Computed values

With PBE+D3(BJ), we obtain for a two-dimensional crystal of 2H-SnS2 (space group No. 164) (N = 3 layers) an energy of cleavage of 0.34 J/m^2.
Calculations on a two-dimensional crystal of Hg2PBr (space group No. 160) (N = 3 layers) with PBE+D4 yield an energy of cleavage of 0.33 J/m^2.
Calculations on a two-dimensional crystal of 4H-GaSe (N = 3 layers) with PET-OMAD-S+D3(BJ) (machine-learned potential) yield an energy of cleavage of 0.47 J/m^2.
With DFT-LDA, we obtain for a two-dimensional crystal of tetragonal SnO (N = 2 layers) an energy of cleavage of 0.49 J/m^2.
Calculations on a two-dimensional crystal of PtS2 (space group No. 164) (N = 3 layers) with GGA-PBEsol (remark: doubtful: it includes the strain energy of another functional's geometry) yield an energy of cleavage of 0.11 J/m^2.
With PBE+D3(BJ), we obtain for a two-dimensional crystal of α-HfNBr (N = 3 layers) an energy of cleavage of 0.26 J/m^2.
Calculations on a two-dimensional crystal of 2H-NbS2 (N = 3 layers) with optB88-vdW yield an energy of cleavage of 0.47 J/m^2.
Calculations on a two-dimensional crystal of ZrTe5 (space group No. 63) (layer count 1) with PBE+D3(BJ) (remark: doubtful) yield an energy of cleavage of 0.37 J/m^2.
With PET-OMat-S+D3(BJ) (machine-learned potential), we obtain for a two-dimensional crystal of HfSSe (space group No. 12) (layer count 1) an energy of cleavage of 0.39 J/m^2.
Calculations on a two-dimensional crystal of SnPtS2Se2 (space group No. 12) (N = 2 layers) with PBE+D3(BJ) yield an energy of cleavage of 0.47 J/m^2.
Calculations on a two-dimensional crystal of ordered InSe0.5S0.5 (space group No. 160) (N = 3 layers) with PBE+D3(BJ) yield an energy of cleavage of 0.30 J/m^2.
Calculations on a two-dimensional crystal of WSSe (space group No. 164) (layer count 1) with DFT-LDA yield an energy of cleavage of 0.21 J/m^2.